Calculated properties

At the LDA level, SrCd2SnSi [I4mm, no. 107] (remark: doubtful) shows a near-Fermi-level density of states (DOS, window half-width ≈ 0.2 eV) of 0.359 states/eV per atom. According to PBEsol, PdZnIn4 [P4/mmm, no. 123] has a near-Fermi-level density of states (DOS, window half-width ≈ 0.2 eV) of 0.369 states/eV per atom, an isotropically averaged Drude plasma energy of 7.170 eV, an unscreened plasma energy in the basal plane of 7.205 eV, a free-carrier plasma energy in the c direction of 7.098 eV, a directionally averaged resistivity–mean free path product of 11.10 10⁻¹⁶ Ω m² and a resistivity–mean free path product in the basal plane of 11.03 10⁻¹⁶ Ω m². At the rev-vdW-DF2 level, Sc6Al2O [Fm-3m] shows a near-Fermi-level density of states (DOS, window half-width ≈ 0.2 eV) of 1.007 states/eV per atom. At the PBEsol level, HfZnAl2 [I4/mmm] (on the lattice of TaZnAl2) shows a near-Fermi-level density of states (DOS, window half-width ≈ 0.2 eV) of 0.651 states/eV per atom, a mean Fermi speed of 4.663 10⁵ m/s, an isotropically averaged Drude plasma energy of 5.480 eV, an unscreened plasma energy in the basal plane of 5.412 eV, a free-carrier plasma energy in the c direction of 5.614 eV and a directionally averaged resistivity–mean free path product of 9.416 10⁻¹⁶ Ω m².